DFT results

Calculations on the reaction SiI3N(C(CH3)(NCH3))(CH3)* → SiI2N(C(CH3)(NCH3))(CH3)* + I* on Si-terminated IrSi(011) (axes b < a < c) with rev-vdW-DF2 (remark: this method missed its lab check) yield an energy of the transition state relative to the gas-phase reactant of -1.46 eV.
Calculations on gaseous Al(Me-amd) (name: (N,N'-dimethylacetamidinato)aluminium) with B2GP-PLYP-D3(BJ)//ωB97X-D3(BJ) (remark: not checked against measurements) yield a vertical ionization energy of 6.78 eV and an adiabatic ionization energy of 6.47 eV.
Calculations on cyclo[CH2CHCHCHCHCH] adsorbed on Ni(111) with rev-vdW-DF2 yield a shortest bond from adsorbate C to surface Ni of 1.98 Å and a longest C-C bond length within the adsorbate of 1.51 Å.
With harmonic transition-state theory on rev-vdW-DF2, we obtain for the reaction Ru(cod)* + O* → Ru(cyclo[CCH2CH2CHCHCH2CH2CH])* + OH* on Ru(0001) (cod: 1,5-cyclooctadiene) (remark: this method missed its lab check on barriers) a log10 of the forward rate constant in s⁻¹ (200 °C, per site at unit coverages) of 1.7, a log10 of the forward rate constant in s⁻¹ (300 °C, per site at unit coverages) of 3.7, a log10 of the forward rate constant in s⁻¹ (400 °C, per site at unit coverages) of 5.0 and a log10 of the backward rate constant in s⁻¹ (300 °C, per site at unit coverages) of 5.5.